First-principles data

We ran HSE06 on Nb3TiSi2Sn2 (P3m1) and found that its theoretical bandgap is 0.00 eV.
When C$_{10}$H$_{10}$Br$_2$N$_2$Pd (C2/m) is calculated with revM06, the theoretical bandgap is 5.36 eV.
We ran HSE06 on Mg$_2$SiSnSr$_2$ (P2$_1$/m) (on the lattice of Sr2Mg2SiGe) and found that its theoretical bandgap is 0.00 eV.
When AsMgPSi (P1) (P1 order with 58% unlike pairs) is calculated with ωB97X, the theoretical bandgap is 6.28 eV.